{"compound": "alpha-cristobalite SiO2 (101) surface, single silanol coverage 4.9 /nm²", "system": "reaction O-Mn(iPr-amd)* + H2 → O-MnH* + HiPr-amd (co-reactant's ligand exchange; following O-H* + Mn(iPr-amd)2 → O-Mn(iPr-amd)* + HiPr-amd; the grafted Mn is bonded to one O and one OH of the surface; iPr-amd = N,N'-diisopropylacetamidinato), periodic surface cell, 1.63 nm²", "method": "r2SCAN+rVV10", "remark": "this method missed its lab check on barriers; a lower path may exist", "surface reaction barrier from the adsorbed reactant, E_act [eV]": 1.04, "ΔETS with reactants at infinite separation as reference [eV]": 0.96, "energy barrier of the reverse surface reaction, from adsorbed products [eV]": 0.89, "energetic span of the reaction path, desorption included (largest rise from any state to a later one) [eV]": 1.60}